Simulation summary

Compound & Symmetry & System & Functional & T$_C$ (energy-mapping method) [K] \\
\hline
CrPS & Pmn2$_1$ & transition: Curie & r2SCAN+rVV10 fit to orders, Monte Carlo & 305 \\
GaCrO$_3$ (gallium chromium oxide) & R3c & transition: Curie & r2SCAN+U+rVV10 fit to orders, Monte Carlo & 55 \\
Tl2NiMnO6 & R3 & transition: Curie & r2SCAN+U fit to orders, Monte Carlo & 145 \\
Cs$_2$MnVBr$_6$ (cesium manganese vanadium bromide) & Fm$\bar{3}$m & transition: Curie & r2SCAN+U+rVV10 fit to orders, Monte Carlo & 46 \\